Computed values

PET-MAD-S 1.6 (machine-learned potential) run on Ta₂NbW₉ (space group Immm) finished: E_f = -0.06 eV atom⁻¹
DFT (r2SCAN) run on HfZrCoSi2 (space group C2/m) finished: E_f = -0.88 eV atom⁻¹
DFT (r2SCAN) run on CoTi₂Si₂ (space group P4/mbm) finished: E_f = -0.74 eV atom⁻¹
DFT (PBEsol) run on BeTl₂GeTe₄ (space group I4̄2m) finished: E_f = -0.19 eV atom⁻¹
SG4 run on Au₈CuSn₂ (space group C2/m) (remark: doubtful: it includes the strain energy of another functional's geometry) finished: E_f = -0.05 eV atom⁻¹
PET-OMAD-S (machine-learned potential) run on La₄Zr₃TiSi₄ (space group I4̄2m) finished: E_f = -0.59 eV atom⁻¹
DFT (r2SCAN) run on Ca2SiO4 (space group C2/c) finished: E_f = -3.28 eV atom⁻¹ [expt.: Ca2SiO4 (monoclinic, P21/c): formation enthalpy = -2308 kJ/mol]
r2SCAN+rVV10 run on TiRuAgAl (space group I-4m2) finished: E_f = -0.29 eV atom⁻¹
PBEsol+D3 run on β′-Mg₉Si₅ (remark: doubtful: it includes the strain energy of another functional's geometry) finished: E_f = -0.17 eV atom⁻¹
PET-MAD-S 1.6 (machine-learned potential) run on Sc2Pd2Ge3 (space group Cmcm) finished: E_f = -0.78 eV atom⁻¹
DFT (PBEsol) run on Ti₄Zn₂Al₃Ga₃ (space group Cm) finished: E_f = -0.45 eV atom⁻¹
DFT (PBEsol) run on Ni6Cu2SnPb11 (space group Pm) finished: E_f = 0.10 eV atom⁻¹
hybrid DFT (HSE06) run on TiAgCuAl (space group P4mm) (remark: doubtful: it includes the strain energy of another functional's geometry) finished: E_f = -0.15 eV atom⁻¹
vdW-DF-cx run on Ba₄Zn₂Bi₃Sb (space group Cm) (remark: doubtful: it includes the strain energy of another functional's geometry) finished: E_f = -0.81 eV atom⁻¹
rVV10 run on BaAu3Ge (space group P4/nmm) finished: E_f = -0.56 eV atom⁻¹
DFT (LDA) run on Sc₂Pt₄Zn₃ (space group C2/m) (remark: doubtful: it includes the strain energy of another functional's geometry) finished: E_f = -0.85 eV atom⁻¹
r2SCAN+D3(BJ) run on Mo₄ReS₈Se₂ (space group Cm) finished: E_f = -0.88 eV atom⁻¹
DFT (r2SCAN) run on Ru6CuRhAl16 (space group C2/m) finished: E_f = -0.68 eV atom⁻¹
r2SCAN+D3(BJ) run on Zr₃VSe₈ (space group R3̄m) (remark: doubtful: it includes the strain energy of another functional's geometry) finished: E_f = -1.33 eV atom⁻¹
PET-OMat-S (machine-learned potential) run on Al₅Ga₃P₂Sb₆ (space group Pm) finished: E_f = -0.18 eV atom⁻¹
hybrid DFT (HSE06) run on Cd₃SeTe₂ (space group Cc) finished: E_f = -0.65 eV atom⁻¹
DFT (r2SCAN) run on TaMoRuCoRh₄ (space group Amm2) finished: E_f = -0.31 eV atom⁻¹
DFT (r2SCAN) run on YRu₂CP (space group Cmcm) finished: E_f = -0.81 eV atom⁻¹
MS1 run on Zn₂SnSiAs₄ (space group P1) (remark: doubtful: it includes the strain energy of another functional's geometry) finished: E_f = -0.14 eV atom⁻¹